crystal  space group  system  theory  remark  formation enthalpy [eV atom⁻¹]  expt.
MnFeCo3Ni3  P-4m2, No. 115  -  SevenNet-0 (machine-learned potential)  -  0.02  -
Ta2Si  P-3m1, No. 164  -  MACE-MPA-0 (machine-learned potential)  -  0.00  Ta2Si (I4/mcm): formation enthalpy -125.5 kJ/mol (298 K)
PtPd3GeSi3  Pm, No. 6  -  PBE  doubtful: it includes the strain energy of another functional's geometry  -0.53  -
NbWCr2N2  P4/nmm, No. 129  ordering with P4/nmm symmetry, 50% of pairs unlike  PBEsol  doubtful: it includes the strain energy of another functional's geometry  -0.59  -
BiGaO3  P63/mmc  -  LDA  -  -1.70  -
YAlO3  R32, No. 155  -  PBE  doubtful: it includes the strain energy of another functional's geometry  -3.08  YAlO3 (perovskite, Pnma): formation enthalpy -1813.4 kJ/mol (298 K)
BaSrHf2S6  P-6m2  -  PBE  -  -1.73  -
Ga4Te2SeS  P3m1, No. 156  -  PBEsol+D3(BJ)  -  -0.40  -
GeSc2SeTe3  Imm2  -  TPSS  doubtful: it includes the strain energy of another functional's geometry  -0.95  -
Al3B5N8  Pmm2  -  LDA  -  -1.33  -
Cd3ZnO4  P-6m2  -  MACE-MPA-0 (machine-learned potential)  -  -1.18  -
CuZn3O4  C2/m, No. 12  -  SevenNet-l3i5 (machine-learned potential)  -  -1.06  -
Tl2Ga2Se3Te  P3m1, No. 156  -  r2SCAN+D3(BJ)  doubtful: it includes the strain energy of another functional's geometry  -0.38  -
K2MoCl3Br3  R3m, No. 160  -  MACE-MPA-0 (machine-learned potential)  -  -1.40  -
MoFeCu2  Pmmm  -  rSCAN  doubtful: it includes the strain energy of another functional's geometry  0.30  -
Ba2LaSbO6  R-3  -  revTPSS  doubtful: it includes the strain energy of another functional's geometry  -2.69  -
Y3Sc4N7  Cm, No. 8  -  PBE  -  -1.78  -
Zn3Se2  P4mm, No. 99  -  PBEsol  -  -0.13  -
RbNa2NiF5  P4/mbm, No. 127  -  PBE+U  -  -2.56  -
SiGe  Imm2  -  revPBE  doubtful: it includes the strain energy of another functional's geometry  0.03  -
Mg4CdO5  Immm, No. 71  -  LDA  -  -2.65  -
PbBi2Te4  I-4m2, No. 119  -  r2SCAN  doubtful: it includes the strain energy of another functional's geometry  -0.21  PbBi2Te4 (R-3m): formation enthalpy -0.2495 eV/atom (298 K)
cubic HfO2  Fm-3m, No. 225  -  PBEsol  -  -3.68  HfO2 (phase not stated): formation enthalpy -1147.7 kJ/mol, or -3.965 eV/atom
K2AuBiI6  Fm-3m, No. 225  -  PET-OMAD-S (machine-learned potential)  -  -0.83  -